DFT results

Within SevenNet-l3i5 (machine-learned potential), Li2HfF6 [P-31m] is found to have a formation energy per atom of -3.52 eV/atom.

Zr substituting for Al (4-fold site) in θ-Al2O3 [C2/m] (1 in 12) was studied in DFT-PBE, where its M_tot per cell equals 0.999 μB.

Within DFT (LDA), Ba2SrHfTi2O9 [Cmmm] (remark: doubtful: it includes the strain energy of another functional's geometry) is found to have a ΔE_mix vs. Cmmm Ba2SrTi3O9 and Cmmm Ba2SrHf3O9 of 11.50 meV atom⁻¹.

Within MACE-MPA-0 (machine-learned potential), the (110) Mn2IrGe surface [F-43m] (6.2 Å thin film) is found to have a surface energy σ of 1.45 J m⁻².

A sheet of InGaSeTe [P3m1] (3 layers) was studied in PBEsol+D3(BJ), where its computed direct gap Eg,dir equals 0.258 eV.

Within DFT-PBEsol, the (010) WMo surface [Pmm2] (20.0 Å thin film) is found to have an average DOS within approximately ±0.2 eV of the Fermi level of 0.643 states/eV per atom.

A neutral Zr antisite on the vanadium site in ZrTiVN3 [P3m1] (24 atoms per supercell) was studied in optB88-vdW, where its average DOS within approximately ±0.4 eV of the Fermi level equals 0.483 states/eV per atom, its M_tot per cell equals 0.021 μB and its maximum local spin moment equals 0.007 μB.

Nb4AsP3 [C2] was studied in DFT-PBEsol, where its average DOS within approximately ±0.4 eV of the Fermi level equals 0.256 states/eV per atom and its ΔE_mix vs. I41md NbP and I41md NbAs equals 10.92 meV atom⁻¹.

Experimentally, TiO2 (rutile, P42/mnm) has a mean surface energy of 2.2 J/m² (calorimetry). Within DFT-PBEsol, the (001) TiO2-II surface [Pbcn] (9.8 Å thin film) is found to have a surface energy σ of 1.17 J m⁻².

Pd6NiPtGe4Si4 [Cm] was studied in DFT-PBE (remark: doubtful: it includes the strain energy of another functional's geometry), where its ΔE_mix vs. Pm Pd3NiGe2Si2 and Pm Pd3PtGe2Si2 equals 0.226 meV atom⁻¹.

A neutral Al monovacancy (next to 1 As and 3 P) in Al2PAs [R3m] (relative to the pure elements, supercell of 28 atoms) was studied in PBE+D3 (remark: doubtful: it includes the strain energy of another functional's geometry), where its defect formation energy equals 4.96 eV.

Within DFT (LDA), the (101) surface of Mg4SiGe [P4/mmm] (7.2 Å film) is found to have a mean NN distance of 2.679 Å, a film thickness t from the outermost nuclear positions of 5.085 Å and a minimum distance between any two atoms of 2.645 Å.

A neutral Ge antisite on the Si site (site 1 of 6) in Si2CGe [P3m1] (36 atoms per supercell) was studied in DFT-PBEsol, where its average DOS within approximately ±0.4 eV of the Fermi level equals 0.226 states/eV per atom.

A S atom occupying a Se lattice site in pyrite-type CuSe2 (S doping level: 12.5%) was studied in DFT-PBEsol, where its unit cell dimension a equals 6.010 Å, its mean dopant–neighbour distance over the 4 closest atoms equals 2.389 Å and its volume change per atom equals -1.911 %.

the (11-20) Ge3Si surface [R3m] (slab thickness 12.0 Å, H-passivated) was studied in DFT-PBEsol, where its IP equals 4.31 eV.

Within DFT-PBE, the (101) TaSi2 surface [I4/mmm] (9.1 Å thin film) is found to have a surface energy σ of 2.07 J m⁻².